Simulation summary

Crystal  System  Method  Result
gaseous PbH3  name: lead trihydride  ωB97M-V//ωB97X-D3(BJ)  Pb 6p share of the extra electron's orbital in the relaxed anion 60 %; H 1s share of the extra electron's orbital in the relaxed anion 22 %; Pb 6s share of the extra electron's orbital in the relaxed anion 17 %; root-mean-square radius of the extra electron's orbital in the relaxed anion 2.0 Å
gaseous PbCl  name: lead monochloride  ωB97M-V//ωB97X-D3(BJ)  Pb 6p share of the extra electron's orbital in the relaxed anion 94 %; Cl 3p share of the extra electron's orbital in the relaxed anion 4 %; root-mean-square radius of the extra electron's orbital in the relaxed anion 2.2 Å